First-principles data

Task: estimate the r2SCAN result for AuInZr6 in F4_132.
Answer: volume per atom 21.6 Å3/atom

Q: What does r2SCAN give for Mg7N2Sc3 in R-3m?
A: The electrical resistivity due to phonon scattering at room temperature in the direction of highest conductivity, calculated with r²SCAN is 9.54 μΩ cm, the resistivity anisotropy ρ_max/ρ_min (r2SCAN) is 10.56, the phonon contribution to the resistivity at 77 K (Ziman formula, r2SCAN meta-GGA) is 1.27 μΩ cm, the temperature coefficient of resistivity (TCR) due to electron-phonon scattering at room temperature, calculated with r2SCAN is 0.411 % per K, the r2SCAN Drude scattering time τ at room temperature is 22.0 fs and the ħω_p (r²SCAN) is 4.04 eV.

Q: What does r2SCAN+rVV10 give for SSe4TeW3 in Cm?
A: The volume per atom is 21.3 Å3/atom.

Task: estimate the HSE06 result for LiLuTaN3 in C2.
Answer: theoretical energy gap 2.07 eV

Task: estimate the r2SCAN result for AlOY(103) surface in P4/nmm.
Answer: work function φ 3.45 eV

Q: What does r2SCAN give for CoNiPt(131) surface in Cmcm?
A: The work function φ is 5.04 eV.

Task: estimate the r2SCAN result for Hf2TiB6 in P6/mmm.
Answer: shear modulus G 254 GPa and Young's modulus 574 GPa

Task: estimate the HSEsol result for CaLa2Se4 in I-42d.
Answer: theoretical min. direct gap 2.49 eV, theoretical energy gap including spin-orbit interaction 2.32 eV, mass density 5.90 g/cm³ and decomposition energy (negative if stable) 1 meV atom⁻¹